HgCdSSe [P6_3mc, no. 186] was studied in Stillinger-Weber (force field), where its elastic constant C44 equals 25.11 GPa, its Poisson's ratio (Hill average) equals 0.297, its longitudinal speed of sound in a polycrystal equals 3.801 km/s, its transverse speed of sound in a polycrystal equals 2.042 km/s and its elastic Debye temperature equals 228.1 K.